DFT results

TiC/Al0.67Sc0.33N/TiC stack in short circuit ((0001)-oriented wurtzite film, C-terminated (111) electrodes), 8 cation planes thick, ordered alloy with zigzag chains of the rarer cation, rock-salt TiC strained to fit the film, single domain, at the interface that the polarization points toward | r2SCAN+rVV10 (remark: not checked against measurements; the electrode is strained by up to 7.1%; an electrode reconstructed; an interface reacted) | distance between the film's outermost cation plane and the first electrode plane 1.97 Å | intralayer buckling of the electrode's 1st layer 0.58 Å | net Bader charge on the half of the electrode adjacent to the interface -4.53 e/nm² | average net Bader charge of the outermost N in the film -2.18 e | maximum N–cation rumpling at the film's termination (positive for N outward) -0.33 Å